We ran PBEsol ΔSCF on HSE06 geometries on a Si atom (bonded to 1 O at 1.62 Å and 3 Si at 2.33 to 2.34 Å; bonded to the added O; 9.0 Å into the Si from the interface) at interstitial O (charge 0; 7.9 Å into the Si from the interface) in a stack of SiO2 on (110)-oriented Si (remark: atoms' shifts narrowly missed their lab check; one small model of the interface; the frozen core made Si's shifts 12% too large in test molecules) and found that its Si 2p binding energy shift with respect to the same atom without the defect is 0.52 eV, its initial-state contribution to the Si 2p core-level shift relative to the same atom without the defect is 0.23 eV and its final-state term of ΔEB(Si 2p) relative to the same atom in the defect-free model is 0.29 eV. When a Si atom (bonded to 4 O at 1.59 to 1.70 Å; 2.7 Å from the defect's centre; 1.6 Å into the amorphous SiO2 from the interface) at an O vacancy with added 2 H (charge +4; 0.3 Å into the amorphous HfO2 from the interface) in a stack of a-HfO2/a-SiO2 stack is calculated with HSE06 ΔSCF (remark: atoms' shifts narrowly missed their lab check; one small model of the interface; includes a wider rearrangement of the stack; an unsure alignment; the passivant doesn't stay bonded at the defect; the frozen core made Si's shifts 12% too large in test molecules), the Si 2p binding energy shift with respect to the same atom without the defect is 2.33 eV. When a Si atom (bonded to 4 C at 1.78 to 1.93 Å; 2.3 Å from the defect's centre; 4.4 Å into the 4H-SiC from the interface at the Si face (0001) of 4H-SiC) at a Si vacancy (charge -2; 5.8 Å into the 4H-SiC from the interface at the Si face (0001) of 4H-SiC) in a stack of SiO2 on polar 4H-SiC surfaces is calculated with HSE06 ΔSCF (remark: atoms' shifts narrowly missed their lab check; one small model of the interface; the frozen core made Si's shifts 12% too large in test molecules), the Si 2p binding energy shift with respect to the same atom without the defect is 0.01 eV.